Computed values

Crystal; Space group; Method; Magnetization M [μ_B/atom]
silver iridium fluoride AgIrF7; C2, #5; DFT (r2SCAN); 0.00
cesium manganese iron telluride CsMnFeTe3; Pmm2, #25; DFT (r2SCAN); 0.00